Calculated properties

DFT (PBEsol) gives beta-Ge3N4 (P63/m) (+3.6% uniaxial strain along [1-100], other dimensions held) a uniaxial tensile stress (negative in compression) of 10.34 GPa.
DFT (PBEsol) gives Ru4GeSi3 (R3, No. 146) a ΔHf of -0.60 eV per atom.
DFT (PBE) predicts that FeAsCl (Pmn21, No. 31) (at 7.5 GPa) (remark: without LO-TO splitting) has a highest optical phonon frequency at Γ of 392 cm-1.
DFT (PBE) predicts that MnFeCo3Ni3 (P-4m2, No. 115) (+2% biaxial strain in the (001) plane) has an a of 3.632 Å, a unit cell dimension c of 6.865 Å, a ρ of 8.504 g cm⁻³, an average nearest-neighbor distance of 2.490 Å, a shortest Ni–neighbor distance in the first coordination shell of 2.481 Å and a first-shell Ni bond distance (max.) of 2.568 Å.